compound & symmetry & system & functional & remark & result \\
\hline
monoclinic hafnium dioxide & P2_1/c, #14 & lutetium–lithium complex (Lu_Hf–Li_i), charge +1, spin 1/2, about C1 symmetry, nucleus: Lu with 7 O at 2.18 to 2.31 Å and 1 Li at 2.60 Å, part of the defect, 2.31 Å from the atom with the most spin & hybrid DFT (HSE06) & - & Voronoi atomic spin population ρ -0.003 electrons; s-projected spin magnetization within the atom's PAW sphere -0.001 electrons; net p-electron spin within the atom's projector augmented-wave sphere -0.001 electrons; d-orbital spin population in the atom's PAW sphere -0.007 electrons; Nf↑ − Nf↓ in the atom's PAW sphere 0.004 electrons \\
c-elemental silicon & - & tin–tellurium complex (Sn_Si–Te_Si), charge +1, spin 1/2, about C3v symmetry, nucleus: Si with 4 Si at 2.35 to 2.36 Å, 4.47 Å from the atom with the most spin, mean of 3 alike & r2SCAN on HSE06 geometries & probably depends on the cell's size & Voronoi atomic spin population ρ 0.002 electrons \\
4H-SiC & P63mc & Ca on Si's site, 4H polytype, charge -1, spin 1/2, on the quasi-cubic site of Si, about Cs symmetry, nucleus: Si with 4 C at 1.86 to 1.90 Å, 1.86 Å from the atom with the most spin, mean of 3 alike & hybrid DFT (HSE06) & - & Voronoi atomic spin population ρ 0.002 electrons; s-projected spin magnetization within the atom's PAW sphere -0.003 electrons; net p-electron spin within the atom's projector augmented-wave sphere -0.009 electrons; d-orbital spin population in the atom's PAW sphere 0.010 electrons \\
ordered Hf0.5Zr0.5O2 & Pc, #7 & fluorine–titanium complex (F_O–Ti_Hf), polar orthorhombic phase, Hf and Zr in alternate (001) planes, charge 0, spin 1/2, on the O site with 2 Hf and 1 Zr at a mean 2.11 Å, about C1 symmetry, nucleus: Zr with 7 O at 2.04 to 2.25 Å, 3.35 Å from the atom with the most spin & DD-PBE0 on HSE06 geometries & - & Voronoi atomic spin population ρ 0.003 electrons \\